crystal  case  theory  remark  result
Si₂Cl₆ adsorbed on bare bixbyite-structured Y₂O₃(111)  coverage 0.52 per nm², reacted: split into Si2Cl4 (on O) and 2 × Cl (on Y), 2 Si-Cl bonds opened  RPBE-D3//r2SCAN+rVV10  not checked against measurements; other products may be lower  adsorption energy of the reacted state relative to the gas-phase molecule (negative if exothermic) -6.30 eV
the gas-phase dissociative electron attachment e⁻ + Zn(allyl)Me → ZnMe + allyl⁻  -  CCSD(T)//ωB97X-D3(BJ)  not checked against measurements  0 K thermochemical limit for the reaction 2.13 eV
O-precovered Mo(110) (θ_O = 0.5 ML, 2×1, threefold hollows) after Cl adsorption to a coverage of 7.2 nm⁻²  reaction HCl(g) → Cl(surface) + 1/2 H2(g), A = 1.12 nm² per surface cell  RPBE//r2SCAN+rVV10  r2SCAN+rVV10 missed its lab check; a rebuilt layer, which a real surface needn't reach  average ΔE of reaction over the coverage range from zero to the present coverage -0.36 eV
Ga-substituted wurtzite ZnO (cation-site fraction 8.33%) with compensating cation vacancies (cation-site fraction 4.17%)  σ = 0, monodomain, single SQS configuration, Zn₄₂Ga₄O₄₈  DFT-LDA  not checked against measurements  C11 198 GPa; C12 119 GPa; C13 105 GPa; C33 208 GPa; C44 37 GPa
vapor-phase conversion of ScCl₃ and BH₃ into ScHCl₂ and BH₂Cl by exchange of ligands  -  collision-limit rate theory on ωB97M-V//ωB97X-D3(BJ)  not checked against measurements; no saddle was found, and the real rate may be far lower  base-10 logarithm of an upper bound on the probability of reaction per collision (100 °C, high-pressure limit) -15.0; base-10 logarithm of an upper bound on the probability of reaction per collision (200 °C, high-pressure limit) -11.5; base-10 logarithm of an upper bound on the probability of reaction per collision (300 °C, high-pressure limit) -9.3; base-10 logarithm of an upper bound on the probability of reaction per collision (400 °C, high-pressure limit) -7.7
gaseous SeF6  name: selenium hexafluoride  binary-encounter-Bethe (BEB) theory on Hartree-Fock orbitals with an ωB97M-V threshold  not checked against measurements; its ionization threshold is unsure  ⟨σ_ion v⟩ for Maxwellian electrons at kT_e = 2 eV 7e-18 m³/s; ⟨σ_ion v⟩ for Maxwellian electrons at kT_e = 3 eV 1.6e-16 m³/s; ⟨σ_ion v⟩ for Maxwellian electrons at kT_e = 5 eV 2.4e-15 m³/s; ⟨σ_ion v⟩ for Maxwellian electrons at kT_e = 10 eV 2.5e-14 m³/s
surface decomposition of Al(C₂H₅)Cl* to Al(C₂H₅)* + Cl* on the Al termination of Al₃Ta(110)  -  rev-vdW-DF2  this method puts whole depositions too far uphill  reaction energy at infinite separation of the adsorbed species 0.46 eV
Pca2_1 HfO₂:(Al,Ce) with 6.25% Al and 3.12% Ce on the cation sublattice and 1.56% charge-compensating V_O on the O sublattice  zero pressure, one Hf₂₉Al₂CeO₆₃ SQS  DFT (PBEsol)  not checked against measurements  unit-cell parameter a 5.226 Å; cell parameter b 5.014 Å; c-axis length 5.032 Å
methyl-functionalized amorphous SiO₂ (model of SiOCH) with 2.8 Si-CH₃/nm² and 1.4 OH/nm²  bis(cyclopentadienyl)dimethylhafnium adsorbed, slab cell with a surface area of 1.45 nm²  transition-state theory on ωB97M-V//r2SCAN+rVV10  not checked against measurements; one patch of a glass that a learned potential made; the slab may have a lower form  Arrhenius desorption activation energy of the intact molecule at 250 °C 0.71 eV; log10 of the first-order rate constant for molecular desorption in s⁻¹ at 150 °C 9.5; log10 of the first-order rate constant for molecular desorption in s⁻¹ at 250 °C 11.2; log10 of the first-order rate constant for molecular desorption in s⁻¹ at 350 °C 12.2; log10 of the first-order rate constant for molecular desorption in s⁻¹ at 450 °C 13.0
zincite (ZnO)  Si(O) defect  DD-RSH-CAM + a hydrogenic model with r2SCAN's band mass  the host's gap may be too wide  (+/2+) level relative to the valence band maximum 3.81 eV; (+/2+) level's depth below the conduction band minimum 0.13 eV; (0/+) level relative to the valence band maximum 3.91 eV; (0/+) level's depth below the conduction band minimum 0.03 eV
amorphous Ta2O5 with 4.7 OH per nm²  MoF6 adsorbed, 1.27 nm² cell  transition-state theory on optB88-vdW//r2SCAN+rVV10  not checked against measurements; includes a surface proton's move; one patch of a glass that a learned potential made; the slab has a lower form  Arrhenius desorption activation energy of the intact molecule at 250 °C 1.39 eV; log10 of the first-order rate constant for molecular desorption in s⁻¹ at 150 °C 1.4; log10 of the first-order rate constant for molecular desorption in s⁻¹ at 250 °C 4.6; log10 of the first-order rate constant for molecular desorption in s⁻¹ at 350 °C 6.7; log10 of the first-order rate constant for molecular desorption in s⁻¹ at 450 °C 8.2
aqueous acid attack by H₃O⁺ on cluster-modeled TiO₂ (TiF₃-OTi(OH)₃) with hydrolytic Ti-O bond rupture  3 additional explicit water molecules, 1 M etchant, hydrolysis  LC-ωPBE-D3(BJ)/SMD//B3LYP-D4  this method missed its lab check; probably too high, as the hydronium must stay beside the bond; includes the metal's uptake of water; the metal may hold too few waters; forms with a further bridge, which can be much lower, were left out  G(reactant complex) − G(separated reactants) at 25 °C -4.9 kJ/mol; free energy barrier to Ti–O bond breaking measured from the isolated reactants at 25 °C 46.2 kJ/mol; Gibbs energy ΔG of the post-reactive complex relative to the reactants at infinite separation (25 °C) 39.0 kJ/mol
shorted MIM capacitor with a wurtzite Al₀.₆₇Sc₀.₃₃N(0001) dielectric and Pt(111) electrodes  sharp-interface monodomain model, 6 cation planes, ordered supercell with zigzag minority-cation chains, Pt (fcc, Fm-3m) strained to the film's in-plane cell  RPBE on r2SCAN+rVV10 geometries  the same calculation in HSE06 missed its lab check; the film is so thin that its interfaces distort its middle  n-type Schottky barrier with polarisation pointing away from the interface 1.77 eV; Schottky barrier for electrons ΦBn (P toward the contact) 1.96 eV; φBp at the interface where P points from the electrode into the film 1.24 eV; p-type Schottky barrier with polarisation pointing towards the interface 1.05 eV
surface decomposition of Si₂Cl₆* to SiCl₂SiCl₃* + Cl* on the Si termination of Mo₃Si(110)  -  harmonic transition-state theory on r2SCAN+rVV10//rev-vdW-DF2  the same calculation in rev-vdW-DF2 missed its lab check on barriers; DFT didn't follow the whole path  log10 of the forward rate constant in s⁻¹ at 200 °C 11.5; log10 of the forward rate constant in s⁻¹ at 300 °C 11.6; log10 of the forward rate constant in s⁻¹ at 400 °C 11.7; log₁₀(k_−1/s⁻¹), reverse step, per site with θ = 1 for each reacting adsorbate, T = 300 °C 0.9; log10 γ at 300 °C, γ = reaction probability per gas-surface collision -0.3
underdense amorphous InGaZnO₄ of density 4.75 g/cm³  O atom (bonded to 1 In and 2 Ga; 2.84 Å from the defect) at interstitial H (charge -1; as H on metal; nearest metals Zn at 1.7 Å, In at 1.8 Å, Zn at 2.9 Å, In at 3.2 Å and Ga at 3.3 Å)  r2SCAN meta-GGA  not checked against measurements; a learned potential made the glass; usually not the lowest form at this charge; without the cell's charged background, about 0.2 eV higher per unit of positive charge; with the core hole its sign may differ  initial-state O 1s binding energy relative to the average for oxygen in the defect-free film 0.29 eV; O 1s binding energy shift in the initial-state approximation, relative to the same atom without the defect 0.12 eV
lithium- and vanadium-codoped wurtzite AlN, with 4.17% and 4.17% of cation sites occupied, respectively  zero pressure, one Al₄₄Li₂V₂N₄₈ SQS  DFT (PBEsol)  -  vL along c at constant D 10.23 km s⁻¹